First-principles data

r²SCAN+SOC run on Re1 Ta1 [#65], (100) slab, 7.9 Å film (remark: doubtful: it includes the strain energy of another functional's geometry) finished: surface energy = 3.77 J m-2
PBE run on Fe3 Ni2 [#12], (100) slab, 11.6 Å film finished: surface energy = 2.09 J m-2
LDA run on Ag1 As1 I1 In1 [#160], (11-20) slab, 8.6 Å film finished: surface energy = 0.39 J m-2
PBEsol run on Mn1 Si2 Ti1 [#31], (100) slab, 5.6 Å film finished: surface energy = 2.07 J m-2
PBE run on C1 Ge1 Si2 [#160], (11-20) slab, 5.1 Å film finished: surface energy = 0.65 J m-2
LDA run on Bi1 Li1 [#123], (110) slab, 14.2 Å film (remark: doubtful: it includes the strain energy of another functional's geometry) finished: surface energy = 0.53 J m-2
PBEsol run on Li1 Rh1 [#187], (11-20) slab, 7.9 Å film finished: surface energy = 1.72 J m-2
PET-OMat-S (machine-learned potential) run on Al2 La1 O6 Sc1 [#44], (100) slab, 10.6 Å film (remark: doubtful: the cells may differ in a second way, such as a distortion that only some of them made, so their differences needn't come from the stated change) finished: surface energy = 1.06 J m-2
rigid-ion Morse (force field) run on scandium oxide [#160], (11-20) slab, 10.2 Å film finished: surface energy = 1.26 J m-2
rigid-ion Morse (force field) run on tin dioxide [#137], (100) slab, 7.2 Å film finished: surface energy = 1.75 J m-2
PET-OMat-S (machine-learned potential) run on As2 Mo2 O1 [#166], (0001) slab, 6.3 Å film finished: surface energy = 0.53 J m-2
PBE run on Be2 Ge1 Li1 Pb1 [#129], (100) slab, 5.9 Å film finished: surface energy = 0.47 J m-2
MACE-MPA-0 (machine-learned potential) run on InAl2P3 [P3m1], (11-20) surface, 4.0 Å film finished: surface energy = 0.61 J m-2
PET-OMAD-S (machine-learned potential) run on C1 N2 Ta3 [#38], (010) slab, 18.5 Å film finished: surface energy = 3.18 J m-2
LDA run on Ni2 Pd1 [#139], (101) slab, 12.9 Å film (remark: doubtful: it includes the strain energy of another functional's geometry) finished: surface energy = 2.70 J m-2
MACE-MPA-0 (machine-learned potential) run on As1 Mn1 W1 [#129], (100) slab, 5.7 Å film finished: surface energy = 1.47 J m-2
MS2 run on Mg4SiGe [R-3m], (11-20) surface, 9.0 Å film (remark: doubtful: it includes the strain energy of another functional's geometry) finished: surface energy = 0.84 J m-2
r²SCAN+D3(BJ) run on SrSi2 [R-3m], (11-20) surface, 9.7 Å film (remark: doubtful: it includes the strain energy of another functional's geometry) finished: surface energy = 1.10 J m-2
LDA run on GeSnSSe [R3m], (11-20) surface, 6.0 Å film (remark: doubtful: it includes the strain energy of another functional's geometry) finished: surface energy = 0.60 J m-2
optB86b-vdW run on Ni1 Si2 Zr1 [#31], (100) slab, 3.8 Å film (remark: doubtful: it includes the strain energy of another functional's geometry) finished: surface energy = 1.71 J m-2
PET-OMat-S (machine-learned potential) run on Al2 Cu1 Ni1 [#123], (110) slab, 6.1 Å film finished: surface energy = 1.26 J m-2
vdW-DF run on Ag3 Zn1 [#221], (111) slab, 9.2 Å film finished: surface energy = 0.85 J m-2
PBEsol run on Cu2 Nb1 Ti1 [#99], (110) slab, 8.8 Å film finished: surface energy = 2.16 J m-2
PBEsol run on MgZn2O3 [Immm], (001) surface, 9.0 Å film finished: surface energy = 1.75 J m-2
PET-OMat-S (machine-learned potential) run on W3GeSi5 [Fmm2], (010) surface, 6.9 Å film finished: surface energy = 2.11 J m-2
r2SCAN run on Cd1 Ti1 [#129], (100) slab, 7.2 Å film (remark: doubtful: it includes the strain energy of another functional's geometry) finished: surface energy = 1.57 J m-2
AM05 run on CoB [Pnma], (001) surface, 5.8 Å film (remark: doubtful: it includes the strain energy of another functional's geometry) finished: surface energy = 3.59 J m-2
PBE run on rock-salt hafnium carbide [#225], (110) slab, 4.9 Å film (remark: doubtful: it includes the strain energy of another functional's geometry) finished: surface energy = 3.80 J m-2; vs observed: HfC (phase not stated): mean surface energy = 2.13 J/m² (1723 K, multiphase equilibrium)
PET-OMAD-S (machine-learned potential) run on Mo2 Si6 W1 [#21], (001) slab, 13.1 Å film finished: surface energy = 1.83 J m-2
SevenNet-0 (machine-learned potential) run on Cu1 Mg1 O2 [#31], (100) slab, 5.0 Å film finished: surface energy = 0.95 J m-2
PBE run on Fe1 Pd1 Si2 [#4], (001) slab, 18.7 Å film (remark: doubtful) finished: surface energy = 1.55 J m-2
PBEsol run on Rh2O3 [R-3c], (0001) surface, 6.9 Å film finished: surface energy = 1.46 J m-2